First-principles data

At the B2GP-PLYP-D3(BJ)//ωB97X-D3(BJ) level, the gas-phase ion-pair formation e⁻ + ScH(OiPr)2 → ScH(OiPr)⁺ + OiPr⁻ + e⁻ (remark: not checked against measurements) shows a thermochemical threshold at 0 K of 9.41 eV.
At the ωB97M-V//ωB97X-D3(BJ) level, the gas-phase formation of Pt(CH3)F5 and In(CH3)2F from PtF6 and In(CH3)3 via ligand exchange shows an Eckart tunneling correction factor for the highest transition state at 100 °C of 1, an Eckart tunneling correction factor for the highest transition state at 200 °C of 1, an Eckart tunneling correction factor for the highest transition state at 300 °C of 1 and an Eckart tunneling correction factor for the highest transition state at 400 °C of 1.
According to ωB97M-V/SMD//B3LYP-D4, Ge–Ge bond cleavage by water in the Ge cluster model Ge(GeH3)(OH)2-GeH3 in the aqueous phase (4 further explicit waters, in pure water, associative path) (remark: this method missed its lab check; the change with temperature is unreliable; ωB97M-V's barriers for Ge and SiGe are far above those from measured etch rates) has an effective activation Gibbs energy at 80 °C (maximum rise above the lowest preceding minimum, reactants included) of 145.7 kJ/mol, a per-bond log10 TST rate (rate in s⁻¹) in water alone at T = 80 °C of -8.7, an effective activation Gibbs energy at 160 °C (maximum rise above the lowest preceding minimum, reactants included) of 162.8 kJ/mol and a per-bond log10 TST rate (rate in s⁻¹) in water alone at T = 160 °C of -6.7.
According to B2GP-PLYP-D3(BJ)//ωB97X-D3(BJ), the gas-phase ion-pair formation e⁻ + Ti(SiH3)(NMe2)3 → Ti(NMe2)3⁺ + SiH3⁻ + e⁻ (remark: not checked against measurements) has a thermochemical threshold at 0 K of 6.77 eV.
At the RPBE on r2SCAN geometries level, Sb migration by the vacancy mechanism in NiSi in Pnma (on Si's site, paired with a vacancy of Si, axes b < a < c, rich limits set by the pure elements or spontaneous vacancies, ignoring other compounds) (remark: the same calculation in r2SCAN missed its lab check; an upper bound; diffusion in real samples may be far faster) shows an E_a for diffusion, equilibrium c_v, Ni-rich of 1.46 eV and an E_a for diffusion, equilibrium c_v, Si-rich of 2.38 eV.
According to HISS, a (V_O + 2H) defect near the interface of SiO2 on the polar surfaces of Al0.25Ga0.75N (1.0 Å into the amorphous SiO2 from interface 1, the metal face, (0001), of Al0.25Ga0.75N against SiO2) (remark: one site in one model; includes a wider rearrangement of the stack; the passivant doesn't stay bonded at the defect; not checked against measurements) has an E_b relative to 2 isolated H atoms (E_b > 0 if bound), E_F at the valence band maximum of Al0.25Ga0.75N of 9.17 eV.
At the optB88-vdW//rev-vdW-DF2 level, CN adsorbed on Al/Ir-terminated IrAl(110) precovered with 15.6 Al per nm² (1.02 nm² cell) (remark: the same calculation in rev-vdW-DF2 missed its lab check on clean surfaces; the surface itself rearranges) shows a ΔE_form with CH4, NH3 and H2 gases as the energy reference of 2.33 eV and an E_ads − E_ads(clean surface), positive if weaker of 0.27 eV.
According to DFT-r2SCAN, the H-O pair (interstitial H and interstitial O) in Nb in Im-3m (108-site supercell, 3.74 Å apart, sharing 1 host neighbour, H beside 4 Nb, O beside 6 Nb) (remark: not checked against measurements) has a binding energy E_b (positive values indicate an attractive interaction) of 0.010 eV.